Calculated properties

We ran DFT-r2SCAN on SrRu₂O₆ (space group P-31m, trigonal) and found that its enthalpy of formation is -1.62 eV atom⁻¹.
We ran SevenNet-0 (machine-learned potential) on the neutral point defect Ni_Ta in TaCo₂Ni (space group P4/mmm, tetragonal) (32 atoms per supercell, pure elements as reference) and found that its formation enthalpy is 1.48 eV.
When a neutral Ti vacancy in TiV2Sn (space group P42/mmc) (32-atom cell, from the pure elements) is calculated with DFT-PBEsol, the formation enthalpy is 1.52 eV.
We ran r2SCAN+SOC on Sc₆AsP₂Sb₃ (space group C2/m, monoclinic) and found that its average volume per atom is 22.2 Å³/atom.
We ran DFT-r2SCAN on Hf₃O (space group P6₃22, hexagonal) and found that its average volume per atom is 17.1 Å³/atom.
We ran DFT-HSE06 on the (100) facet of Cs₃AgF₄ (space group Immm, orthorhombic) (film thickness 6.0 Å) and found that its average distance from each atom to its closest neighbor is 2.515 Å, its geometric slab thickness excluding atomic radii is 4.712 Å and its minimum interatomic distance is 2.324 Å.
We ran DFT-r2SCAN on the (110) facet of Rh₅Pt (space group P4/mmm, tetragonal) (film thickness 7.6 Å) and found that its E_surf is 2.57 J/m².
We ran PET-OMAD-S (machine-learned potential) on Zr₂TiRuN₄ (space group P2₁/m, monoclinic) and found that its average volume per atom is 10.5 Å³/atom.
We ran DFT-PBEsol on the neutral point defect Vac_Cu in TiPt₉Cu₂ (space group P4/mmm, tetragonal) (48 atoms per supercell, pure elements as reference) and found that its formation enthalpy is 1.23 eV.
We ran DFT (LDA) on a (001) surface slab of LaCuIn₂ (thickness ≈ 11 Å, indices referred to the ordered cell) and found that its N(E) within ~0.2 eV of E_F is 0.694 states/eV per atom.
When the point defect O_Cl (4-fold site) in Rb₂AgBiCl₆ (space group I4/m, tetragonal) (substituted fraction x = 1/18) is calculated with DFT-PBEsol, the ΔE_sub is 1.28 eV.
We ran DFT-HSE06 on the (001) facet of Ta₄NbGe₃ (space group I4/mcm, tetragonal) (film thickness 11.4 Å) and found that its work function Φ is 4.19 eV.